First-principles data

Calculations on an O atom (bonded to 2 In and 1 Zn; 3.45 Å from the defect) at interstitial H (charge -1; as H on metal; nearest metals Zn at 1.7 Å, Zn at 1.8 Å, In at 3.1 Å, In at 3.4 Å and Zn at 3.7 Å) in InGaZnO$_{4}$ in a low-density amorphous state at 5.24 g/cm³ with HSE06 on r2SCAN geometries (remark: such values missed their lab check; a learned potential made the glass; the structure isn't a minimum in HSE06; usually not the lowest form at this charge; includes a lasting rearrangement of the glass; the sign means little, as η is near 1) yield a ¹⁷O quadrupolar coupling constant C_Q of -5.04 MHz.
With HSE06 on r2SCAN geometries, we obtain for an O atom (bonded to 3 In at 2.06 to 2.18 Å) (the lower in coupling of 2 such) in amorphous In-Zn oxide (In:Zn = 5:1) (defect-free, quenched sample 2) (remark: such values missed their lab check; a learned potential made the glass) a ¹⁷O quadrupolar coupling constant C_Q of 4.12 MHz.
Calculations on an O atom (bonded to 2 In and 1 Ga; 3.59 Å from the defect) at interstitial H (charge +1; as a hydroxyl; nearest metals Ga at 2.4 Å, Zn at 2.6 Å, In at 2.7 Å, Ga at 2.8 Å and In at 2.9 Å) in a-In–Ga–Zn–O with cation ratio In:Ga:Zn = 2:2:1 with HSE06 on r2SCAN geometries (remark: such values missed their lab check; a learned potential made the glass) yield a ¹⁷O quadrupolar coupling constant C_Q of 5.21 MHz.
Calculations on an O atom (bonded to 3 In at 2.05 to 2.20 Å) in amorphous In-Ga-Zn oxide (In:Ga:Zn = 3:2:1) (defect-free, quenched sample 1) with LAK on r2SCAN geometries (remark: such values missed their lab check; a learned potential made the glass) yield a ¹⁷O quadrupolar coupling constant C_Q of 3.62 MHz.
Calculations on an O atom (bonded to 3 In at 2.07 to 2.09 Å) in In$_{2}$O$_{3}$ in the amorphous state (sample 2, generated by quenching, no defect introduced) with r2SCAN meta-GGA (remark: such values missed their lab check; a learned potential made the glass) yield a ¹⁷O quadrupolar coupling constant C_Q of 3.96 MHz and an EFG asymmetry parameter η of 0.23.
With r2SCAN with semicore states, we obtain for an O atom (bonded to 1 Ga and 2 Zn at 1.80 to 1.93 Å) (the 2nd highest in coupling of 3 such) in a-Ga-Zn-O (cation ratio Ga:Zn = 2:1) (sample 2, generated by quenching, no defect introduced) (remark: such values missed their lab check; a learned potential made the glass) a ¹⁷O quadrupolar coupling constant C_Q of 5.59 MHz.
With HSE06 on r2SCAN geometries, we obtain for an O atom (neighbours Ga at 1.87 Å (which has 4 O), Ga at 1.90 Å (5 O), Ga at 1.93 Å (4 O); 2.35 Å from the defect) at interstitial H (charge -1; as H on metal; nearest metals Ga at 1.7 Å, Ga at 1.8 Å, Ga at 2.3 Å, Ga at 2.8 Å and In at 3.3 Å) in a-In-Ga-O (cation ratio In:Ga = 1:5) (remark: such values missed their lab check; a learned potential made the glass; usually not the lowest form at this charge) a ¹⁷O quadrupolar coupling constant C_Q of 5.50 MHz and an EFG asymmetry parameter η of 0.49.
Calculations on an O atom (bonded to 1 In, 1 Ga and 1 Zn at 1.85 to 2.13 Å) in amorphous In-Ga-Zn oxide (In:Ga:Zn = 1:2:1) (defect-free, quenched sample 2) with r2SCAN meta-GGA (remark: such values missed their lab check; a learned potential made the glass) yield a ¹⁷O quadrupolar coupling constant C_Q of 4.33 MHz and an EFG asymmetry parameter η of 0.75.
With LAK on r2SCAN geometries, we obtain for an O atom (bonded to 2 In and 1 Ga; 3.22 Å from the defect) at interstitial H (charge -1; as a hydroxyl; nearest metals Ga at 2.4 Å, Zn at 2.6 Å, Zn at 2.8 Å, In at 2.9 Å and Ga at 3.0 Å) in amorphous In-Ga-Zn oxide (In:Ga:Zn = 4:2:3) (remark: such values missed their lab check; a learned potential made the glass; metals trap two of the electrons, and in HSE06 such forms are almost never as stable as charge +1) a ¹⁷O quadrupolar coupling constant C_Q of 4.20 MHz.
Calculations on an O atom (bonded to 2 In and 2 Ga at 1.90 to 2.23 Å) in a-In-Ga-O (cation ratio In:Ga = 1:2) (sample 1, generated by quenching, no defect introduced) with r2SCAN with semicore states (remark: such values missed their lab check; a learned potential made the glass) yield a ¹⁷O quadrupolar coupling constant C_Q of -2.90 MHz.
Calculations on an O atom (bonded to 2 In and 1 Ga; 3.98 Å from the defect) at an O vacancy (charge 0; the missing O was bonded to 1 In and 2 Ga; nearest metals Ga at 2.0 Å, In at 2.0 Å, Ga at 2.7 Å, Ga at 3.2 Å and In at 3.5 Å) in a-In-Ga-O (cation ratio In:Ga = 3:1) with LAK on r2SCAN geometries (remark: such values missed their lab check; a learned potential made the glass) yield a ¹⁷O quadrupolar coupling constant C_Q of -4.23 MHz.
Calculations on an O atom (bonded to 1 In and 3 Zn; 3.32 Å from the defect) at interstitial H (charge -1; as a hydroxyl; nearest metals In at 2.6 Å, Zn at 2.7 Å, In at 2.8 Å, Zn at 2.8 Å and Zn at 2.9 Å) in amorphous In-Zn oxide (In:Zn = 1:2) with HSE06 on r2SCAN geometries (remark: such values missed their lab check; a learned potential made the glass; metals trap two of the electrons, and in HSE06 such forms are almost never as stable as charge +1; includes a lasting rearrangement of the glass) yield a ¹⁷O quadrupolar coupling constant C_Q of -3.79 MHz.